DFT results

formula & symmetry & case & functional & result \\
\hline
BaCu$_4$Li$_5$ & P6mm & element: Ba & PBEsol, harmonic & lowest Γ-point optical phonon frequency (PBEsol, negative if imaginary) 39 cm⁻¹; ω$_{max}$(Γ) (PBEsol, no NAC) 362 cm⁻¹; PBEsol-calculated frequency of the lowest-lying cell-doubling phonon (negative for an unstable mode) 20 cm⁻¹; most negative phonon frequency (PBEsol, 0 if no imaginary modes) 0 cm⁻¹; ω$_{max}$ (PBEsol phonons) 388 cm⁻¹; average phonon frequency (PBEsol) 203 cm⁻¹ \\
GeTi & Cmcm & element: Ge & PBEsol, harmonic & lowest Γ-point optical phonon frequency (PBEsol, negative if imaginary) 105 cm⁻¹; ω$_{max}$(Γ) (PBEsol, no NAC) 304 cm⁻¹; PBEsol-calculated frequency of the lowest-lying cell-doubling phonon (negative for an unstable mode) 71 cm⁻¹; most negative phonon frequency (PBEsol, 0 if no imaginary modes) 0 cm⁻¹; ω$_{max}$ (PBEsol phonons) 312 cm⁻¹; average phonon frequency (PBEsol) 211 cm⁻¹ \\
C$_6$La & P6$_3$/mmc & - & PBEsol, harmonic & lowest Γ-point optical phonon frequency (PBEsol, negative if imaginary) 72 cm⁻¹; ω$_{max}$(Γ) (PBEsol, no NAC) 1536 cm⁻¹; PBEsol-calculated frequency of the lowest-lying cell-doubling phonon (negative for an unstable mode) 44 cm⁻¹; most negative phonon frequency (PBEsol, 0 if no imaginary modes) 0 cm⁻¹; ω$_{max}$ (PBEsol phonons) 1536 cm⁻¹; average phonon frequency (PBEsol) 753 cm⁻¹ \\
Heusler Au$_2$InLa & Fm-3m & at: X & PBEsol, harmonic & lowest Γ-point optical phonon frequency (PBEsol, negative if imaginary) 60 cm⁻¹; ω$_{max}$(Γ) (PBEsol, no NAC) 124 cm⁻¹; PBEsol-calculated frequency of the lowest-lying cell-doubling phonon (negative for an unstable mode) -15 cm⁻¹; most negative phonon frequency (PBEsol, 0 if no imaginary modes) -15 cm⁻¹; ω$_{max}$ (PBEsol phonons) 135 cm⁻¹; frequency of the lowest-lying phonon mode at X within GGA-PBEsol (negative if unstable) -15 cm⁻¹ \\
Ba2CuScO4 & P4/mmm & - & PBEsol, harmonic & lowest Γ-point optical phonon frequency (PBEsol, negative if imaginary) 76 cm⁻¹; ω$_{max}$(Γ) (PBEsol, no NAC) 684 cm⁻¹; PBEsol-calculated frequency of the lowest-lying cell-doubling phonon (negative for an unstable mode) 25 cm⁻¹; most negative phonon frequency (PBEsol, 0 if no imaginary modes) 0 cm⁻¹; ω$_{max}$ (PBEsol phonons) 744 cm⁻¹; average phonon frequency (PBEsol) 259 cm⁻¹ \\
B$_2$La$_3$N$_3$ & P2/m & - & PBEsol, harmonic & lowest Γ-point optical phonon frequency (PBEsol, negative if imaginary) 78 cm⁻¹; ω$_{max}$(Γ) (PBEsol, no NAC) 1250 cm⁻¹; PBEsol-calculated frequency of the lowest-lying cell-doubling phonon (negative for an unstable mode) 40 cm⁻¹; most negative phonon frequency (PBEsol, 0 if no imaginary modes) 0 cm⁻¹; ω$_{max}$ (PBEsol phonons) 1250 cm⁻¹; average phonon frequency (PBEsol) 397 cm⁻¹ \\
CuThNTe & P4/nmm & - & PBEsol, harmonic & lowest Γ-point optical phonon frequency (PBEsol, negative if imaginary) 38 cm⁻¹; ω$_{max}$(Γ) (PBEsol, no NAC) 524 cm⁻¹; PBEsol-calculated frequency of the lowest-lying cell-doubling phonon (negative for an unstable mode) -13 cm⁻¹; most negative phonon frequency (PBEsol, 0 if no imaginary modes) -13 cm⁻¹; phonon ω$_{max}$ (PBEsol) 631 cm⁻¹ \\
AgBr$_4$Na$_3$ & Pm-3m & element: Ag & PBEsol, harmonic & lowest Γ-point optical phonon frequency (PBEsol, negative if imaginary) 33 cm⁻¹; ω$_{max}$(Γ) (PBEsol, no NAC) 167 cm⁻¹; PBEsol-calculated frequency of the lowest-lying cell-doubling phonon (negative for an unstable mode) -40 cm⁻¹; most negative phonon frequency (PBEsol, 0 if no imaginary modes) -40 cm⁻¹; ω$_{max}$ (PBEsol phonons) 207 cm⁻¹ \\
AuF$_4$Na & P4/mbm & element: Na & PBEsol, harmonic & lowest Γ-point optical phonon frequency (PBEsol, negative if imaginary) 41 cm⁻¹; ω$_{max}$(Γ) (PBEsol, no NAC) 586 cm⁻¹; PBEsol-calculated frequency of the lowest-lying cell-doubling phonon (negative for an unstable mode) 22 cm⁻¹; most negative phonon frequency (PBEsol, 0 if no imaginary modes) 0 cm⁻¹; ω$_{max}$ (PBEsol phonons) 621 cm⁻¹; average phonon frequency (PBEsol) 244 cm⁻¹ \\
LiMn2FeO6 & R3 & - & PBEsol, harmonic & lowest Γ-point optical phonon frequency (PBEsol, negative if imaginary) 202 cm⁻¹; ω$_{max}$(Γ) (PBEsol, no NAC) 683 cm⁻¹; PBEsol-calculated frequency of the lowest-lying cell-doubling phonon (negative for an unstable mode) 134 cm⁻¹; most negative phonon frequency (PBEsol, 0 if no imaginary modes) 0 cm⁻¹; ω$_{max}$ (PBEsol phonons) 686 cm⁻¹; average phonon frequency (PBEsol) 386 cm⁻¹ \\
Ir$_2$LiTi & Fm-3m & - & PBEsol, harmonic & lowest Γ-point optical phonon frequency (PBEsol, negative if imaginary) 151 cm⁻¹; ω$_{max}$(Γ) (PBEsol, no NAC) 479 cm⁻¹; PBEsol-calculated frequency of the lowest-lying cell-doubling phonon (negative for an unstable mode) 93 cm⁻¹; most negative phonon frequency (PBEsol, 0 if no imaginary modes) 0 cm⁻¹; ω$_{max}$ (PBEsol phonons) 483 cm⁻¹; average phonon frequency (PBEsol) 241 cm⁻¹ \\
AlIr$_2$Zn & P4/mmm & element: Zn & PBEsol, harmonic & lowest Γ-point optical phonon frequency (PBEsol, negative if imaginary) 111 cm⁻¹; ω$_{max}$(Γ) (PBEsol, no NAC) 369 cm⁻¹; PBEsol-calculated frequency of the lowest-lying cell-doubling phonon (negative for an unstable mode) 75 cm⁻¹; most negative phonon frequency (PBEsol, 0 if no imaginary modes) 0 cm⁻¹; ω$_{max}$ (PBEsol phonons) 391 cm⁻¹; average phonon frequency (PBEsol) 195 cm⁻¹ \\